Relaxed structures from a DFT study of Fe on B's site at the B core of the 30° Shockley partial in BAs (F-43m)

They can include metastable forms and reference structures, such as a clean host or a free molecule. Learned potentials proposed many of the starting structures, and made any amorphous part.

The defect in the dipole's cell (As288B287Fe, charge -1, net moment 2 μB), relaxed in r2SCAN:
576
Lattice="18.0959 -16.6167 0.8433 17.1672 16.6167 -0.6945 0 0 13.5337" pbc="T T T"
As 10.554 7.957 -0.28
B 12.535 8.634 -0.176
B 24.256 8.639 -0.206
As 12.553 10.716 -0.162
B 14.578 3.103 -0.061
As 14.528 5.174 -0.118
As 20.398 5.175 -0.093
B 16.484 5.862 -0.094
B 22.336 5.875 -0.134
As 16.466 7.934 -0.106
As 22.317 7.936 -0.144
B 18.421 8.622 -0.099
As 18.427 10.694 -0.075
B 14.531 11.394 -0.087
B 20.379 11.381 -0.093
As 18.508 2.411 -0.023
B 20.443 3.107 -0.048
As 14.581 13.471 -0.009
As 20.405 13.453 -0.037
B 16.553 14.162 0.011
B 12.797 0.333 0.074
As 10.904 -0.385 0.15
As 26.523 -3.014 0.276
B 10.938 -2.47 0.256
B 9.05 -5.301 0.406
B 26.645 -5.122 0.419
As 9.052 -3.281 0.4
As 7.089 -5.935 0.503
B 5.177 -2.474 0.612
Fe 28.669 -2.361 0.739
As 5.225 -0.371 0.745
B 3.342 0.352 0.832
As 34.77 -0.358 0.982
B 32.851 0.347 1.036
As 3.544 2.435 1.01
B 5.55 3.114 1.082
As 5.593 5.194 1.153
As 28.845 -0.182 1.319
B 29.112 3.197 1.323
As 29.136 5.241 1.338
B 7.58 5.863 1.312
B 9.569 8.688 1.37
As 9.647 2.367 1.495
As 27.165 2.562 1.518
As 11.564 5.173 1.487
As 23.32 5.193 1.545
B 25.249 5.917 1.453
As 13.519 7.941 1.534
As 25.236 7.963 1.457
As 21.434 2.419 1.644
B 11.607 3.093 1.559
B 23.359 3.127 1.585
As 17.47 5.172 1.607
B 13.531 5.864 1.553
B 19.417 5.862 1.599
As 19.397 7.93 1.588
B 15.486 8.627 1.581
B 21.343 8.62 1.56
As 15.499 10.703 1.608
As 21.342 10.682 1.579
B 17.463 11.391 1.628
As 8.093 -0.562 1.75
As 25.411 -0.284 1.749
B 21.529 0.347 1.722
As 15.575 2.41 1.657
B 17.519 3.102 1.656
As 17.506 13.466 1.694
B 19.462 14.161 1.683
As 13.746 -0.361 1.8
As 19.597 -0.35 1.754
B 9.903 0.315 1.808
B 15.676 0.34 1.766
As 15.785 -14.174 1.869
B 17.744 -13.475 1.854
As 17.794 -11.402 1.912
B 19.756 -10.713 1.925
As 19.775 -8.637 1.947
B 15.863 -7.943 1.948
As 15.847 -5.876 1.933
B 17.793 -5.185 1.918
As 17.746 -3.115 1.867
B 13.835 -2.432 1.884
B 19.688 -2.422 1.861
B 13.912 -10.693 1.969
As 13.917 -8.633 1.982
B 21.739 -7.949 1.984
As 21.734 -5.87 1.963
B 11.943 -5.209 1.993
B 23.697 -5.168 2.016
As 11.911 -3.143 1.95
As 23.647 -3.085 1.953
B 25.593 -2.354 1.965
As 25.696 -8.651 2.125
B 10.02 -7.978 2.085
As 10.014 -5.93 2.09
B 8.069 -2.568 2.082
As 27.684 -5.814 2.171
B 6.118 -5.253 2.218
B 27.152 0.634 2.225
As 6.13 -3.201 2.254
B 29.691 -5.171 2.368
B 6.346 0.318 2.413
As 29.834 -3.082 2.517
As 2.384 -0.361 2.508
B 31.786 -2.433 2.578
B 0.467 0.349 2.559
As 31.908 -0.339 2.727
B 30.049 0.427 2.846
As 6.553 2.388 2.767
As 30.089 2.498 2.972
As 8.578 5.143 3.049
B 8.576 3.032 3.089
B 10.554 5.861 3.14
B 28.165 5.931 3.051
As 10.555 7.962 3.101
B 26.197 3.315 3.166
As 26.2 5.31 3.151
B 22.343 5.873 3.248
As 22.321 7.935 3.239
B 12.535 8.634 3.213
B 24.264 8.629 3.178
As 12.552 10.72 3.229
As 12.618 2.402 3.3
As 24.323 2.462 3.284
B 14.573 3.1 3.323
B 20.45 3.106 3.334
As 14.525 5.172 3.265
As 20.403 5.174 3.29
B 16.483 5.862 3.289
As 16.467 7.934 3.276
B 18.423 8.623 3.284
As 18.432 10.695 3.308
B 14.533 11.4 3.305
B 20.386 11.385 3.29
As 20.421 13.458 3.344
B 18.612 0.341 3.44
B 24.359 0.369 3.384
As 18.515 2.411 3.358
As 14.615 13.478 3.403
B 16.572 14.166 3.42
As 18.699 -14.176 3.533
B 16.758 -2.424 3.547
As 16.679 -0.353 3.462
As 22.474 -0.337 3.452
B 12.739 0.333 3.478
B 20.676 -13.476 3.553
B 14.855 -13.444 3.594
As 14.884 -11.384 3.64
As 20.731 -11.403 3.617
B 16.831 -10.699 3.616
As 16.842 -8.631 3.635
B 18.794 -7.944 3.635
As 18.781 -5.873 3.619
B 14.866 -5.189 3.625
B 20.734 -5.184 3.636
As 14.824 -3.121 3.577
As 20.683 -3.112 3.581
B 10.924 -2.458 3.644
B 22.624 -2.408 3.598
As 10.807 -0.392 3.555
B 22.708 -10.72 3.675
As 22.733 -8.635 3.692
B 12.942 -7.947 3.686
As 12.929 -5.887 3.674
As 24.718 -5.844 3.741
As 26.728 -3.016 3.746
As 11.001 -8.645 3.754
B 24.708 -7.944 3.783
B 9.026 -5.237 3.795
B 26.698 -5.12 3.825
As 9.014 -3.17 3.792
As 7.088 -5.932 3.887
B 5.208 -2.477 3.992
B 27.219 0.595 4.035
As 5.341 -0.39 4.103
B 28.778 -2.374 4.15
B 3.414 0.343 4.187
As 34.758 -0.354 4.396
As 3.557 2.43 4.385
As 28.988 -0.294 4.451
B 32.839 0.359 4.45
B 5.556 3.107 4.454
As 5.598 5.19 4.531
As 27.208 2.539 4.743
B 29.131 3.219 4.678
As 29.141 5.255 4.717
B 7.582 5.858 4.693
B 9.568 8.668 4.76
As 9.62 2.357 4.884
B 11.594 3.083 4.943
As 11.558 5.166 4.871
As 23.317 5.198 4.939
B 13.529 5.856 4.936
B 25.244 5.928 4.872
As 13.52 7.934 4.915
As 25.235 7.97 4.864
B 21.342 8.618 4.943
As 25.518 -0.274 5.009
As 15.578 2.408 5.035
As 21.428 2.421 5.037
B 17.521 3.101 5.036
B 23.351 3.131 4.978
As 17.472 5.171 4.988
B 19.418 5.862 4.98
As 19.397 7.928 4.97
B 15.487 8.622 4.964
As 15.503 10.698 4.99
As 21.34 10.679 4.964
B 17.468 11.388 5.012
B 15.686 0.338 5.133
B 21.51 0.348 5.131
As 17.525 13.463 5.081
B 19.477 14.16 5.067
B 17.747 -13.47 5.245
B 19.684 -2.422 5.249
As 13.763 -0.361 5.163
As 19.586 -0.35 5.158
B 9.795 0.302 5.245
As 15.789 -14.166 5.262
As 17.795 -11.398 5.298
B 13.917 -10.687 5.35
B 19.758 -10.708 5.31
As 19.778 -8.633 5.331
B 15.864 -7.941 5.332
As 15.847 -5.875 5.318
As 21.741 -5.864 5.345
B 17.792 -5.184 5.303
As 11.914 -3.144 5.326
As 17.743 -3.114 5.254
As 23.683 -3.077 5.32
B 13.837 -2.433 5.261
B 25.657 -2.343 5.345
As 13.919 -8.629 5.367
B 21.744 -7.944 5.368
B 11.945 -5.21 5.371
B 23.708 -5.162 5.398
As 25.696 -8.656 5.509
B 10.02 -7.977 5.46
As 10.015 -5.931 5.455
B 8.044 -2.562 5.549
As 27.678 -5.844 5.571
B 6.114 -5.259 5.606
As 6.118 -3.21 5.654
B 29.665 -5.185 5.753
As 29.703 -3.096 5.854
B 31.705 -2.432 5.929
As 8.033 -0.558 5.912
As 2.418 -0.362 5.871
B 6.232 0.335 5.854
B 0.502 0.351 5.927
As 31.809 -0.338 6.126
B 29.855 0.389 6.229
As 6.527 2.398 6.162
As 30.03 2.471 6.341
As 8.572 5.141 6.436
B 28.169 5.919 6.435
B 8.565 3.035 6.477
B 26.265 3.127 6.53
As 26.237 5.208 6.524
B 10.552 5.852 6.525
As 10.554 7.95 6.486
As 14.53 5.166 6.644
B 22.335 5.876 6.633
As 22.317 7.937 6.624
B 12.533 8.628 6.587
B 24.255 8.642 6.565
As 12.549 10.713 6.605
B 24.508 0.379 6.736
As 12.628 2.401 6.678
As 18.506 2.411 6.743
As 24.346 2.442 6.658
B 14.579 3.098 6.703
B 20.441 3.108 6.719
As 20.397 5.176 6.674
B 16.485 5.859 6.671
As 16.469 7.93 6.659
B 18.424 8.62 6.667
As 18.431 10.691 6.692
B 14.528 11.394 6.68
B 20.382 11.381 6.674
As 20.414 13.452 6.733
As 16.658 -0.354 6.849
As 22.554 -0.337 6.813
B 12.797 0.332 6.84
B 18.587 0.34 6.827
As 14.578 13.471 6.758
B 16.555 14.165 6.782
As 18.713 -14.175 6.913
B 20.685 -13.478 6.932
B 16.747 -2.425 6.93
As 10.904 -0.386 6.917
B 14.825 -13.467 6.978
As 14.87 -11.397 7.025
As 20.735 -11.405 6.998
B 16.824 -10.708 7
As 16.838 -8.636 7.019
B 18.793 -7.946 7.018
As 18.782 -5.873 7.001
B 14.86 -5.189 7.009
B 20.738 -5.182 7.017
As 14.815 -3.121 6.961
As 20.696 -3.108 6.956
B 10.938 -2.47 7.023
B 22.653 -2.409 6.971
B 22.711 -10.725 7.057
As 10.994 -8.645 7.14
As 22.732 -8.64 7.075
B 12.938 -7.951 7.071
As 12.922 -5.889 7.058
As 24.709 -5.851 7.128
B 24.706 -7.95 7.167
B 9.05 -5.3 7.174
B 26.684 -5.13 7.216
As 9.052 -3.281 7.167
As 26.688 -3.016 7.162
As 7.089 -5.934 7.272
B 5.183 -2.474 7.38
B 28.714 -2.381 7.537
As 5.227 -0.372 7.513
B 3.344 0.352 7.601
As 34.773 -0.357 7.749
B 32.855 0.35 7.803
As 3.544 2.435 7.778
B 5.549 3.112 7.849
As 28.857 -0.303 7.947
As 5.592 5.19 7.92
B 29.112 3.183 8.085
As 29.135 5.233 8.105
B 7.578 5.855 8.079
B 9.565 8.657 8.142
B 25.248 5.914 8.223
As 25.236 7.962 8.227
As 9.646 2.365 8.262
As 27.178 2.518 8.269
B 11.606 3.089 8.325
As 11.564 5.166 8.252
As 23.319 5.194 8.312
B 13.535 5.85 8.311
As 13.525 7.921 8.288
B 15.487 8.62 8.343
B 21.343 8.62 8.328
As 21.344 10.682 8.347
As 15.574 2.409 8.423
As 21.431 2.42 8.41
B 17.518 3.101 8.423
B 23.356 3.128 8.351
As 17.47 5.171 8.374
B 19.417 5.862 8.366
As 19.397 7.929 8.355
As 15.502 10.697 8.37
B 17.464 11.388 8.392
B 19.465 14.16 8.447
As 8.094 -0.563 8.518
As 19.592 -0.351 8.519
As 25.393 -0.298 8.515
B 15.675 0.339 8.532
B 21.523 0.348 8.487
As 17.511 13.464 8.457
As 15.789 -14.175 8.637
B 17.747 -13.475 8.621
As 17.74 -3.116 8.629
B 19.679 -2.423 8.619
As 13.745 -0.362 8.567
B 9.903 0.314 8.575
As 17.794 -11.404 8.679
B 13.91 -10.699 8.736
B 19.756 -10.714 8.692
As 13.915 -8.637 8.75
As 19.775 -8.639 8.714
B 15.861 -7.946 8.715
As 15.845 -5.879 8.699
As 21.731 -5.873 8.729
B 17.79 -5.186 8.683
As 11.911 -3.143 8.718
As 23.655 -3.094 8.711
B 13.834 -2.433 8.651
B 21.739 -7.951 8.751
B 11.942 -5.209 8.761
B 23.694 -5.175 8.785
B 25.614 -2.365 8.764
As 25.692 -8.662 8.894
B 10.019 -7.977 8.855
As 10.013 -5.929 8.858
B 8.071 -2.568 8.85
As 27.675 -5.859 8.953
B 6.119 -5.252 8.986
As 6.133 -3.201 9.023
B 27.165 0.561 8.952
B 29.668 -5.208 9.126
As 29.702 -3.124 9.201
B 6.346 0.317 9.181
B 31.712 -2.449 9.301
As 2.382 -0.362 9.275
B 0.462 0.346 9.329
As 31.899 -0.363 9.481
As 6.552 2.385 9.534
B 30.018 0.334 9.581
As 30.074 2.442 9.719
As 8.575 5.136 9.817
B 28.165 5.921 9.817
B 8.575 3.028 9.856
B 26.206 3.278 9.922
As 26.204 5.285 9.911
B 10.552 5.848 9.907
As 10.553 7.943 9.869
B 24.264 8.629 9.946
As 24.319 2.455 10.046
As 14.525 5.17 10.031
B 22.342 5.873 10.015
As 16.466 7.933 10.042
As 22.32 7.935 10.007
B 12.54 8.6 9.954
B 18.422 8.622 10.05
As 12.56 10.665 9.966
As 12.618 2.401 10.068
As 18.513 2.411 10.126
B 14.573 3.099 10.091
B 20.449 3.106 10.101
As 20.402 5.174 10.057
B 16.482 5.861 10.056
As 18.431 10.694 10.074
B 14.527 11.384 10.061
B 20.385 11.384 10.056
As 14.583 13.463 10.138
As 20.421 13.457 10.11
As 16.678 -0.353 10.229
As 22.463 -0.34 10.213
B 12.739 0.333 10.245
B 18.61 0.34 10.207
B 24.348 0.367 10.151
B 16.553 14.159 10.161
As 18.698 -14.179 10.301
B 20.674 -13.479 10.321
As 14.823 -3.122 10.344
As 20.666 -3.117 10.331
B 16.756 -2.425 10.313
B 22.598 -2.414 10.343
As 10.808 -0.392 10.322
B 14.842 -13.471 10.358
As 14.875 -11.402 10.407
As 20.728 -11.407 10.384
B 16.824 -10.71 10.382
B 22.705 -10.726 10.442
As 16.836 -8.64 10.402
B 18.789 -7.95 10.401
As 12.928 -5.89 10.441
As 18.775 -5.879 10.384
B 14.865 -5.19 10.392
B 20.726 -5.189 10.399
B 10.924 -2.458 10.412
As 11 -8.652 10.521
As 22.727 -8.643 10.459
B 12.94 -7.951 10.453
As 24.703 -5.86 10.51
As 26.679 -3.042 10.538
B 24.7 -7.956 10.551
B 9.026 -5.236 10.563
B 26.68 -5.147 10.593
As 9.014 -3.17 10.56
As 7.088 -5.932 10.655
B 5.207 -2.477 10.76
B 27.222 0.541 10.777
B 28.734 -2.429 10.882
As 5.34 -0.391 10.87
B 3.412 0.341 10.954
As 28.973 -0.354 11.225
As 34.743 -0.362 11.159
B 32.815 0.339 11.224
As 3.555 2.427 11.152
B 5.554 3.104 11.221
As 5.594 5.185 11.298
B 29.127 3.185 11.435
As 27.208 2.498 11.503
As 29.139 5.232 11.478
B 7.578 5.851 11.46
B 9.56 8.657 11.524
As 11.557 5.165 11.64
B 25.247 5.917 11.631
As 25.236 7.963 11.627
As 9.62 2.356 11.652
B 11.594 3.083 11.712
B 23.352 3.129 11.743
As 23.317 5.194 11.703
B 13.528 5.857 11.703
B 19.417 5.862 11.748
As 13.519 7.934 11.68
As 19.396 7.929 11.738
B 15.486 8.622 11.729
B 21.341 8.618 11.71
As 21.339 10.679 11.731
As 25.494 -0.295 11.764
As 15.578 2.41 11.804
As 21.428 2.419 11.803
B 17.521 3.102 11.804
As 17.471 5.172 11.757
As 15.501 10.698 11.755
B 17.464 11.388 11.775
As 17.51 13.462 11.837
B 19.467 14.159 11.827
As 13.763 -0.361 11.931
As 19.585 -0.351 11.924
B 15.686 0.34 11.902
B 21.509 0.347 11.898
As 15.777 -14.182 12.03
B 17.738 -13.478 12.011
As 17.742 -3.116 12.019
B 13.839 -2.432 12.029
B 19.683 -2.423 12.012
B 9.795 0.302 12.013
As 17.789 -11.406 12.065
B 13.912 -10.698 12.115
B 19.752 -10.715 12.077
As 13.916 -8.637 12.132
As 19.771 -8.64 12.097
B 21.734 -7.953 12.135
B 15.861 -7.945 12.099
As 15.845 -5.878 12.085
As 21.726 -5.875 12.11
B 11.945 -5.211 12.138
B 17.79 -5.187 12.069
As 11.915 -3.144 12.093
As 23.612 -3.092 12.055
B 25.534 -2.37 12.079
B 10.021 -7.98 12.225
As 10.015 -5.933 12.221
B 23.684 -5.175 12.16
As 25.689 -8.667 12.278
As 27.669 -5.864 12.333
B 8.043 -2.562 12.317
B 6.112 -5.259 12.373
As 6.116 -3.21 12.421
B 29.685 -5.274 12.465
As 29.736 -3.244 12.513
As 2.412 -0.363 12.635
B 6.231 0.336 12.621
B 31.701 -2.47 12.675
As 8.033 -0.558 12.679
B 0.494 0.346 12.691
As 31.782 -0.367 12.901
As 6.527 2.398 12.929
B 29.829 0.362 13.027
As 30.024 2.459 13.111
B 8.565 3.036 13.245
As 8.572 5.143 13.203
B 28.171 5.912 13.196
B 26.264 3.123 13.294
As 26.238 5.203 13.284
B 10.552 5.857 13.294
As 12.628 2.403 13.447
As 24.346 2.439 13.422
B 24.513 0.38 13.504
As 16.66 -0.354 13.617
As 22.557 -0.339 13.58
B 18.59 0.339 13.595
As 18.707 -14.18 13.679
B 14.818 -13.472 13.744
B 20.68 -13.482 13.698
As 14.818 -3.121 13.729
As 20.689 -3.109 13.725
B 16.752 -2.425 13.699
B 22.639 -2.41 13.736
As 14.867 -11.401 13.792
As 20.73 -11.409 13.765
B 16.821 -10.71 13.767
B 22.705 -10.731 13.823
As 16.837 -8.638 13.786
As 22.724 -8.648 13.841
B 12.938 -7.952 13.836
B 18.791 -7.948 13.785
As 12.922 -5.89 13.824
As 18.78 -5.875 13.769
B 14.861 -5.19 13.776
B 20.735 -5.184 13.785
As 10.995 -8.65 13.902
B 24.691 -7.96 13.932
As 24.694 -5.868 13.888
